Calculated properties

With r2SCAN, we obtain for Ta3C2N in P63/mmc a cell volume per atom of 11.1 Å³/atom.
Calculations on the (010) facet of Bi4Sc2In6Ga4O21 in Cm with r2SCAN yield a work function Φ of 3.86 eV.
With r2SCAN+U, we obtain for CaV3O8 in P21/m a shear elastic modulus of 48 GPa and an elastic modulus of 120 GPa.
Calculations on yttrium disulfide in P21/c with r2SCAN+rVV10 yield a total magnetic moment per atom of 0.00 μB/atom.
Calculations on TiFeIrAl in F-43m with r2SCAN yield a calculated density of 10.20 g/cc, an energy above the convex hull of competing phases of -61 meV atom⁻¹ and a cohesive energy per atom of 5.81 eV atom⁻¹.
With r2SCAN, quasi-harmonic to first order, we obtain for Y5Ru2O12 in C2/m a mean linear thermal expansion coefficient at 300 K from r2SCAN of 6.3 ppm/K, a mean linear CTE (300–1000 K, r2SCAN) of 7.5 ppm/K, a r2SCAN-calculated mean Grüneisen constant at 300 K of 1.25 and an isochoric temperature derivative of pressure at 300 K from r2SCAN of 3.08 MPa/K.
With r2SCAN+rVV10, we obtain for the (011) facet of Tl2SrTiSe4 in P21212 a VBM depth below vacuum of 5.33 eV.
Calculations on Cs2MgCl4 in Pnma with r2SCAN yield a calculated density of 2.93 g/cc, an energy above the convex hull of competing phases of 15 meV atom⁻¹ and a cohesive energy per atom of 3.44 eV atom⁻¹.
Calculations on Y6BeI12 in R-3 with r2SCAN yield a calculated smallest valence-to-conduction band separation at the same k-point of 0.73 eV.
Calculations on GeSi8As7 in P2/m with r2SCAN yield an enthalpy of formation of -0.08 eV atom⁻¹.
Calculations on the (101) facet of Co5CdIn10 in Pm with r2SCAN yield a surface energy γ of 0.80 J m-2.
Calculations on Li16BeCl18 in C222 (temperature: 300) with r2SCAN yield a lattice contribution to the thermal conductivity at 300 K (directional average, single isotope per element, r2SCAN + BTE) of 5.07 W m-1 K-1, a four-phonon scattering rate of heat-carrying phonons normalized to their total rate at 300 K (Boltzmann equation, r2SCAN functional) of 21.0 % and a Λ50 at 300 K (phonon BTE, r2SCAN) of 24.1 nm.
With HSE06, we obtain for Ba7PbBe4Ti7O26 in Cm a calculated band gap Eg of 3.50 eV.
With r2SCANh, we obtain for delafossite LuAgO2 in R-3m (remark: without LO-TO splitting) a highest-frequency Γ mode without LO–TO splitting of 630 cm⁻¹.
Calculations on the (110) surface of Bi3IrO7 in Cmcm with r2SCAN yield a surface energy γ of 0.65 J m-2.
With r2SCAN, we obtain for WIrB4 in Pmma a total magnetic moment per atom of 0.00 μB/atom.